First-principles data

the gas-phase ligand exchange MoF6 + GeH4 → MoHF5 + GeH3F
functional: transition-state theory with Eckart tunneling on ωB97M-V//ωB97X-D3(BJ)
remark: not checked against measurements
log10 of the high-pressure-limit rate constant (cm³ molecule⁻¹ s⁻¹) at 100 °C: -29.0
log10 of the high-pressure-limit rate constant (cm³ molecule⁻¹ s⁻¹) at 200 °C: -25.6
log10 of the high-pressure-limit rate constant (cm³ molecule⁻¹ s⁻¹) at 300 °C: -23.3
log10 of the high-pressure-limit rate constant (cm³ molecule⁻¹ s⁻¹) at 400 °C: -21.7

gas-phase conversion of SiHF(CH₃)₂ to SiHF₂CH₃ via protonolysis by HF with release of CH₄
functional: transition-state theory with Eckart tunneling on ωB97M-V//ωB97X-D3(BJ)
remark: this method missed its lab check on rates
log10 of the high-pressure-limit rate constant (cm³ molecule⁻¹ s⁻¹) at 100 °C: -30.4
log10 of the high-pressure-limit rate constant (cm³ molecule⁻¹ s⁻¹) at 200 °C: -26.8
log10 of the high-pressure-limit rate constant (cm³ molecule⁻¹ s⁻¹) at 300 °C: -24.5
log10 of the high-pressure-limit rate constant (cm³ molecule⁻¹ s⁻¹) at 400 °C: -22.8

gas-phase conversion of AlH(CH₃)₂ to AlH(CH₃S)(CH₃) via protonolysis by CH₃SH with release of CH₄
functional: transition-state theory with Eckart tunneling on PBE0-D3(BJ)//ωB97X-D3(BJ)
remark: the same calculation in ωB97M-V missed its lab check on rates
log10 of the high-pressure-limit rate constant (cm³ molecule⁻¹ s⁻¹) at 100 °C: -14.5
log10 of the high-pressure-limit rate constant (cm³ molecule⁻¹ s⁻¹) at 200 °C: -14.5
log10 of the high-pressure-limit rate constant (cm³ molecule⁻¹ s⁻¹) at 300 °C: -14.4
log10 of the high-pressure-limit rate constant (cm³ molecule⁻¹ s⁻¹) at 400 °C: -14.3

gas-phase conversion of WF₆ to W(CH₃CH₂O)F₅ via protonolysis by CH₃CH₂OH with release of HF
functional: transition-state theory with Eckart tunneling on ωB97M-V//ωB97X-D3(BJ)
remark: this method missed its lab check on rates
log10 of the high-pressure-limit rate constant (cm³ molecule⁻¹ s⁻¹) at 100 °C: -21.9
log10 of the high-pressure-limit rate constant (cm³ molecule⁻¹ s⁻¹) at 200 °C: -20.4
log10 of the high-pressure-limit rate constant (cm³ molecule⁻¹ s⁻¹) at 300 °C: -19.4
log10 of the high-pressure-limit rate constant (cm³ molecule⁻¹ s⁻¹) at 400 °C: -18.6

vapor-phase conversion of WH(CH₃)₅ and SiH₄ into WH₂(CH₃)₄ and SiH₃CH₃ by exchange of ligands
functional: transition-state theory with Eckart tunneling on ωB97M-V//ωB97X-D3(BJ)
remark: not checked against measurements
log10 of the high-pressure-limit rate constant (cm³ molecule⁻¹ s⁻¹) at 100 °C: -19.9
log10 of the high-pressure-limit rate constant (cm³ molecule⁻¹ s⁻¹) at 200 °C: -18.8
log10 of the high-pressure-limit rate constant (cm³ molecule⁻¹ s⁻¹) at 300 °C: -18.1
log10 of the high-pressure-limit rate constant (cm³ molecule⁻¹ s⁻¹) at 400 °C: -17.5

vapor-phase conversion of AlH(CH₃)₂ and BBr₃ into AlH(CH₃)Br and BBr₂CH₃ by exchange of ligands
functional: transition-state theory with Eckart tunneling on PW6B95-D3(BJ)//ωB97X-D3(BJ)
remark: not checked against measurements; overstated, as the saddle lies below the reactants
log10 of the high-pressure-limit rate constant (cm³ molecule⁻¹ s⁻¹) at 100 °C: -15.7
log10 of the high-pressure-limit rate constant (cm³ molecule⁻¹ s⁻¹) at 200 °C: -15.5
log10 of the high-pressure-limit rate constant (cm³ molecule⁻¹ s⁻¹) at 300 °C: -15.4
log10 of the high-pressure-limit rate constant (cm³ molecule⁻¹ s⁻¹) at 400 °C: -15.2

the gas-phase protolysis TaBr5 + (CH3)3CNH2 → Ta((CH3)3CNH)Br4 + HBr
functional: transition-state theory with Eckart tunneling on ωB97M-V//ωB97X-D3(BJ)
remark: this method missed its lab check on rates
log10 of the high-pressure-limit rate constant (cm³ molecule⁻¹ s⁻¹) at 100 °C: -20.0
log10 of the high-pressure-limit rate constant (cm³ molecule⁻¹ s⁻¹) at 200 °C: -19.1
log10 of the high-pressure-limit rate constant (cm³ molecule⁻¹ s⁻¹) at 300 °C: -18.4
log10 of the high-pressure-limit rate constant (cm³ molecule⁻¹ s⁻¹) at 400 °C: -18.0

vapor-phase conversion of BBr₃ and GeH₄ into BHBr₂ and GeH₃Br by exchange of ligands
functional: transition-state theory with Eckart tunneling on PBE0-D3(BJ)//ωB97X-D3(BJ)
remark: not checked against measurements
log10 of the high-pressure-limit rate constant (cm³ molecule⁻¹ s⁻¹) at 100 °C: -24.3
log10 of the high-pressure-limit rate constant (cm³ molecule⁻¹ s⁻¹) at 200 °C: -22.0
log10 of the high-pressure-limit rate constant (cm³ molecule⁻¹ s⁻¹) at 300 °C: -20.4
log10 of the high-pressure-limit rate constant (cm³ molecule⁻¹ s⁻¹) at 400 °C: -19.3

gas-phase protolysis Pt(MeCp)(CH3)3 + HBr → Pt(MeCp)(CH3)2Br + CH4
functional: transition-state theory with Eckart tunneling on PW6B95-D3(BJ)//ωB97X-D3(BJ)
remark: the same calculation in ωB97M-V missed its lab check on rates
log10 of the high-pressure-limit rate constant (cm³ molecule⁻¹ s⁻¹) at 100 °C: -26.2
log10 of the high-pressure-limit rate constant (cm³ molecule⁻¹ s⁻¹) at 200 °C: -23.6
log10 of the high-pressure-limit rate constant (cm³ molecule⁻¹ s⁻¹) at 300 °C: -21.9
log10 of the high-pressure-limit rate constant (cm³ molecule⁻¹ s⁻¹) at 400 °C: -20.6

the gas-phase protolysis Si(CH3)4 + PH3 → CH3Si(CH3)2PH2 + CH4
functional: transition-state theory with Eckart tunneling on PW6B95-D3(BJ)//ωB97X-D3(BJ)
remark: the same calculation in ωB97M-V missed its lab check on rates
log10 of the high-pressure-limit rate constant (cm³ molecule⁻¹ s⁻¹) at 100 °C: -52.2
log10 of the high-pressure-limit rate constant (cm³ molecule⁻¹ s⁻¹) at 200 °C: -43.9
log10 of the high-pressure-limit rate constant (cm³ molecule⁻¹ s⁻¹) at 300 °C: -38.5
log10 of the high-pressure-limit rate constant (cm³ molecule⁻¹ s⁻¹) at 400 °C: -34.6

vapor-phase protolysis RhCp(CO)2 + HBr → RhBr(CO)₂ + C5H6
functional: transition-state theory with Eckart tunneling on PW6B95-D3(BJ)//ωB97X-D3(BJ)
remark: the same calculation in ωB97M-V missed its lab check on rates; a lower saddle may exist
log10 of the high-pressure-limit rate constant (cm³ molecule⁻¹ s⁻¹) at 100 °C: -26.5
log10 of the high-pressure-limit rate constant (cm³ molecule⁻¹ s⁻¹) at 200 °C: -23.9
log10 of the high-pressure-limit rate constant (cm³ molecule⁻¹ s⁻¹) at 300 °C: -22.1
log10 of the high-pressure-limit rate constant (cm³ molecule⁻¹ s⁻¹) at 400 °C: -20.9

gas-phase conversion of TaHF₄ to TaH₂F₃ via protonolysis by H₂ with release of HF
functional: transition-state theory with Eckart tunneling on ωB97M-V//ωB97X-D3(BJ)
remark: this method missed its lab check on rates
log10 of the high-pressure-limit rate constant (cm³ molecule⁻¹ s⁻¹) at 100 °C: -34.5
log10 of the high-pressure-limit rate constant (cm³ molecule⁻¹ s⁻¹) at 200 °C: -29.7
log10 of the high-pressure-limit rate constant (cm³ molecule⁻¹ s⁻¹) at 300 °C: -26.6
log10 of the high-pressure-limit rate constant (cm³ molecule⁻¹ s⁻¹) at 400 °C: -24.4

gas-phase conversion of SiH(CH₃)₃ to SiH(CH₃)₂(SCH₃) via protonolysis by CH₃SH with release of CH₄
functional: transition-state theory with Eckart tunneling on PBE0-D3(BJ)//ωB97X-D3(BJ)
remark: the same calculation in ωB97M-V missed its lab check on rates
log10 of the high-pressure-limit rate constant (cm³ molecule⁻¹ s⁻¹) at 100 °C: -41.8
log10 of the high-pressure-limit rate constant (cm³ molecule⁻¹ s⁻¹) at 200 °C: -36.1
log10 of the high-pressure-limit rate constant (cm³ molecule⁻¹ s⁻¹) at 300 °C: -32.2
log10 of the high-pressure-limit rate constant (cm³ molecule⁻¹ s⁻¹) at 400 °C: -29.5

vapor-phase conversion of AlCl₃ and SiH(CH₃)₃ into AlHCl₂ and SiCl(CH₃)₃ by exchange of ligands
functional: transition-state theory with Eckart tunneling on PW6B95-D3(BJ)//ωB97X-D3(BJ)
remark: not checked against measurements
log10 of the high-pressure-limit rate constant (cm³ molecule⁻¹ s⁻¹) at 400 °C: -17.5

gas-phase conversion of SiCl₂I₂ to SiClI₃ via protonolysis by HI with release of HCl
functional: transition-state theory with Eckart tunneling on ωB97M-V//ωB97X-D3(BJ)
remark: this method missed its lab check on rates
log10 of the high-pressure-limit rate constant (cm³ molecule⁻¹ s⁻¹) at 100 °C: -39.0
log10 of the high-pressure-limit rate constant (cm³ molecule⁻¹ s⁻¹) at 200 °C: -33.6
log10 of the high-pressure-limit rate constant (cm³ molecule⁻¹ s⁻¹) at 300 °C: -30.1
log10 of the high-pressure-limit rate constant (cm³ molecule⁻¹ s⁻¹) at 400 °C: -27.7

gas-phase protolysis NbH3Cp2 + HCl → NbH2Cp2Cl + H2
functional: transition-state theory with Eckart tunneling on r2SCAN-D4//ωB97X-D3(BJ)
remark: the same calculation in ωB97M-V missed its lab check on rates
log10 of the high-pressure-limit rate constant (cm³ molecule⁻¹ s⁻¹) at 100 °C: -21.4
log10 of the high-pressure-limit rate constant (cm³ molecule⁻¹ s⁻¹) at 200 °C: -19.5
log10 of the high-pressure-limit rate constant (cm³ molecule⁻¹ s⁻¹) at 300 °C: -18.2
log10 of the high-pressure-limit rate constant (cm³ molecule⁻¹ s⁻¹) at 400 °C: -17.2

gas-phase abstraction Rh(acac)(cod) + CH3 → Rh(CH3C(O)CHC(CH2)O)(cod) + CH4, acac: acetylacetonate, cod: 1,5-cyclooctadiene
functional: transition-state theory with Eckart tunneling on PW6B95-D3(BJ)//ωB97X-D3(BJ)
remark: not checked against measurements
log10 of the high-pressure-limit rate constant (cm³ molecule⁻¹ s⁻¹) at 100 °C: -16.7
log10 of the high-pressure-limit rate constant (cm³ molecule⁻¹ s⁻¹) at 200 °C: -16.0
log10 of the high-pressure-limit rate constant (cm³ molecule⁻¹ s⁻¹) at 300 °C: -15.5
log10 of the high-pressure-limit rate constant (cm³ molecule⁻¹ s⁻¹) at 400 °C: -15.1

gas-phase addition MoO₂(C5H7O2)2 + CH₃OH → MoO(CH₃O)(C5H7O2)2(OH), acac: acetylacetonate
functional: transition-state theory with Eckart tunneling on r2SCAN-D4//ωB97X-D3(BJ)
remark: not checked against measurements; part of the path wasn't followed, so the barrier may be higher; may be far slower at low pressure
log10 of the high-pressure-limit rate constant (cm³ molecule⁻¹ s⁻¹) at 100 °C: -24.4
log10 of the high-pressure-limit rate constant (cm³ molecule⁻¹ s⁻¹) at 200 °C: -22.5
log10 of the high-pressure-limit rate constant (cm³ molecule⁻¹ s⁻¹) at 300 °C: -21.3
log10 of the high-pressure-limit rate constant (cm³ molecule⁻¹ s⁻¹) at 400 °C: -20.3

gas-phase protolysis Zr(N(CH₃)₂)4 + CH₃OH → Zr(N(CH₃)₂)3(CH₃O) + HN(CH₃)₂
functional: transition-state theory with Eckart tunneling on r2SCAN-D4//ωB97X-D3(BJ)
remark: the same calculation in ωB97M-V missed its lab check on rates; overstated, as the saddle lies below the reactants
log10 of the high-pressure-limit rate constant (cm³ molecule⁻¹ s⁻¹) at 100 °C: -9.7
log10 of the high-pressure-limit rate constant (cm³ molecule⁻¹ s⁻¹) at 200 °C: -10.6
log10 of the high-pressure-limit rate constant (cm³ molecule⁻¹ s⁻¹) at 300 °C: -11.3
log10 of the high-pressure-limit rate constant (cm³ molecule⁻¹ s⁻¹) at 400 °C: -11.7

the gas-phase protolysis TiCl3F + HCl → TiCl4 + HF
functional: transition-state theory with Eckart tunneling on CCSD(T)//ωB97X-D3(BJ)
remark: the same calculation in ωB97M-V missed its lab check on rates; its basis overbinds saddles with such heavy atoms, so the barrier is probably too low
log10 of the high-pressure-limit rate constant (cm³ molecule⁻¹ s⁻¹) at 100 °C: -21.5
log10 of the high-pressure-limit rate constant (cm³ molecule⁻¹ s⁻¹) at 200 °C: -19.8
log10 of the high-pressure-limit rate constant (cm³ molecule⁻¹ s⁻¹) at 300 °C: -18.6
log10 of the high-pressure-limit rate constant (cm³ molecule⁻¹ s⁻¹) at 400 °C: -17.8

gas-phase ligand exchange PtH(CH3)2Cp + AlH3 → PtH2(CH3)Cp + AlH2(CH3)
functional: transition-state theory with Eckart tunneling on r2SCAN-D4//ωB97X-D3(BJ)
remark: not checked against measurements
log10 of the high-pressure-limit rate constant (cm³ molecule⁻¹ s⁻¹) at 100 °C: -17.5
log10 of the high-pressure-limit rate constant (cm³ molecule⁻¹ s⁻¹) at 200 °C: -16.8
log10 of the high-pressure-limit rate constant (cm³ molecule⁻¹ s⁻¹) at 300 °C: -16.3
log10 of the high-pressure-limit rate constant (cm³ molecule⁻¹ s⁻¹) at 400 °C: -15.9

TaCl₅ + CH₃C(O)OH → Ta(CH₃C(O)O)Cl₄ + HCl (protonolysis, gas phase)
functional: transition-state theory with Eckart tunneling on PBE0-D3(BJ)//ωB97X-D3(BJ)
remark: the same calculation in ωB97M-V missed its lab check on rates; part of the path wasn't followed, so the barrier may be higher; overstated, as the saddle lies below the reactants
log10 of the high-pressure-limit rate constant (cm³ molecule⁻¹ s⁻¹) at 100 °C: -14.3
log10 of the high-pressure-limit rate constant (cm³ molecule⁻¹ s⁻¹) at 200 °C: -14.2
log10 of the high-pressure-limit rate constant (cm³ molecule⁻¹ s⁻¹) at 300 °C: -14.1
log10 of the high-pressure-limit rate constant (cm³ molecule⁻¹ s⁻¹) at 400 °C: -14.0

gas-phase conversion of GeCl₄ to GeCl₃OOH via protonolysis by H₂O₂ with release of HCl
functional: transition-state theory with Eckart tunneling on r2SCAN-D4//ωB97X-D3(BJ)
remark: the same calculation in ωB97M-V missed its lab check on rates
log10 of the high-pressure-limit rate constant (cm³ molecule⁻¹ s⁻¹) at 100 °C: -24.3
log10 of the high-pressure-limit rate constant (cm³ molecule⁻¹ s⁻¹) at 200 °C: -22.0
log10 of the high-pressure-limit rate constant (cm³ molecule⁻¹ s⁻¹) at 300 °C: -20.5
log10 of the high-pressure-limit rate constant (cm³ molecule⁻¹ s⁻¹) at 400 °C: -19.4

gas-phase conversion of ZrCl₃I to ZrCl₂I₂ via protonolysis by HI with release of HCl
functional: transition-state theory with Eckart tunneling on PBE0-D3(BJ)//ωB97X-D3(BJ)
remark: the same calculation in ωB97M-V missed its lab check on rates
log10 of the high-pressure-limit rate constant (cm³ molecule⁻¹ s⁻¹) at 100 °C: -16.5
log10 of the high-pressure-limit rate constant (cm³ molecule⁻¹ s⁻¹) at 200 °C: -15.7
log10 of the high-pressure-limit rate constant (cm³ molecule⁻¹ s⁻¹) at 300 °C: -15.2
log10 of the high-pressure-limit rate constant (cm³ molecule⁻¹ s⁻¹) at 400 °C: -14.8

vapor-phase conversion of SiHCl₂CH₂CH₃ and Zn(C₂H₅)₂ into SiCl₂(CH₂CH₃)₂ and ZnH(C₂H₅) by exchange of ligands
functional: transition-state theory with Eckart tunneling on ωB97M-V//ωB97X-D3(BJ)
remark: not checked against measurements
log10 of the high-pressure-limit rate constant (cm³ molecule⁻¹ s⁻¹) at 100 °C: -32.3
log10 of the high-pressure-limit rate constant (cm³ molecule⁻¹ s⁻¹) at 200 °C: -29.0
log10 of the high-pressure-limit rate constant (cm³ molecule⁻¹ s⁻¹) at 300 °C: -26.8
log10 of the high-pressure-limit rate constant (cm³ molecule⁻¹ s⁻¹) at 400 °C: -25.2

gas-phase conversion of Ta(CH₃)₂Cl₃ to Ta(CH₃)Cl₄ via protonolysis by HCl with release of CH₄
functional: transition-state theory with Eckart tunneling on ωB97M-V//ωB97X-D3(BJ)
remark: this method missed its lab check on rates
log10 of the high-pressure-limit rate constant (cm³ molecule⁻¹ s⁻¹) at 100 °C: -18.8
log10 of the high-pressure-limit rate constant (cm³ molecule⁻¹ s⁻¹) at 200 °C: -17.7
log10 of the high-pressure-limit rate constant (cm³ molecule⁻¹ s⁻¹) at 300 °C: -16.9
log10 of the high-pressure-limit rate constant (cm³ molecule⁻¹ s⁻¹) at 400 °C: -16.4

vapor-phase conversion of MoI₄ and SiCl₄ into MoClI₃ and SiCl₃I by exchange of ligands
functional: transition-state theory with Eckart tunneling on PW6B95-D3(BJ)//ωB97X-D3(BJ)
remark: not checked against measurements
log10 of the high-pressure-limit rate constant (cm³ molecule⁻¹ s⁻¹) at 100 °C: -28.5
log10 of the high-pressure-limit rate constant (cm³ molecule⁻¹ s⁻¹) at 200 °C: -25.6
log10 of the high-pressure-limit rate constant (cm³ molecule⁻¹ s⁻¹) at 300 °C: -23.7
log10 of the high-pressure-limit rate constant (cm³ molecule⁻¹ s⁻¹) at 400 °C: -22.3

gas-phase ligand exchange TaH3Cp2 + Al(CH3)3 → TaH3(CH3)Cp + Al(CH3)2Cp
functional: transition-state theory with Eckart tunneling on ωB97M-V//ωB97X-D3(BJ)
remark: not checked against measurements
log10 of the high-pressure-limit rate constant (cm³ molecule⁻¹ s⁻¹) at 100 °C: -38.6
log10 of the high-pressure-limit rate constant (cm³ molecule⁻¹ s⁻¹) at 200 °C: -33.7
log10 of the high-pressure-limit rate constant (cm³ molecule⁻¹ s⁻¹) at 300 °C: -30.5
log10 of the high-pressure-limit rate constant (cm³ molecule⁻¹ s⁻¹) at 400 °C: -28.3

the gas-phase silylation ReCl5 + SiHCl3 → Re(SiCl3)Cl4 + HCl
functional: transition-state theory with Eckart tunneling on ωB97M-V//ωB97X-D3(BJ)
remark: not checked against measurements; strong spin-orbit coupling is left out
log10 of the high-pressure-limit rate constant (cm³ molecule⁻¹ s⁻¹) at 100 °C: -32.1
log10 of the high-pressure-limit rate constant (cm³ molecule⁻¹ s⁻¹) at 200 °C: -28.4
log10 of the high-pressure-limit rate constant (cm³ molecule⁻¹ s⁻¹) at 300 °C: -26.0
log10 of the high-pressure-limit rate constant (cm³ molecule⁻¹ s⁻¹) at 400 °C: -24.3

gas-phase conversion of Ta(NH₂)₂I₃ to Ta(NH₂)₃I₂ via protonolysis by NH₃ with release of HI
functional: transition-state theory with Eckart tunneling on CCSD(T)//ωB97X-D3(BJ)
remark: the same calculation in ωB97M-V missed its lab check on rates; its basis overbinds saddles with such heavy atoms, so the barrier is probably too low
log10 of the high-pressure-limit rate constant (cm³ molecule⁻¹ s⁻¹) at 100 °C: -17.7
log10 of the high-pressure-limit rate constant (cm³ molecule⁻¹ s⁻¹) at 200 °C: -16.8
log10 of the high-pressure-limit rate constant (cm³ molecule⁻¹ s⁻¹) at 300 °C: -16.2
log10 of the high-pressure-limit rate constant (cm³ molecule⁻¹ s⁻¹) at 400 °C: -15.8

gas-phase H₂O activation by Ru(CH₂CHCHCH₂)(CO)₂ through oxidative addition to yield RuH(CH₂CHCHCH₂)(OH)(CO)₂
functional: transition-state theory with Eckart tunneling on ωB97M-V//ωB97X-D3(BJ)
remark: this method missed its lab check on rates; part of the path wasn't followed, so the barrier may be higher; may be far slower at low pressure
log10 of the high-pressure-limit rate constant (cm³ molecule⁻¹ s⁻¹) at 100 °C: -27.3
log10 of the high-pressure-limit rate constant (cm³ molecule⁻¹ s⁻¹) at 200 °C: -24.4
log10 of the high-pressure-limit rate constant (cm³ molecule⁻¹ s⁻¹) at 300 °C: -22.5
log10 of the high-pressure-limit rate constant (cm³ molecule⁻¹ s⁻¹) at 400 °C: -21.2

vapor-phase conversion of AlH₂(C₂H₅) and SiH₄ into AlH₃ and SiH₃CH₂CH₃ by exchange of ligands
functional: transition-state theory with Eckart tunneling on PBE0-D3(BJ)//ωB97X-D3(BJ)
remark: not checked against measurements
log10 of the high-pressure-limit rate constant (cm³ molecule⁻¹ s⁻¹) at 100 °C: -24.5
log10 of the high-pressure-limit rate constant (cm³ molecule⁻¹ s⁻¹) at 200 °C: -22.2
log10 of the high-pressure-limit rate constant (cm³ molecule⁻¹ s⁻¹) at 300 °C: -20.7
log10 of the high-pressure-limit rate constant (cm³ molecule⁻¹ s⁻¹) at 400 °C: -19.6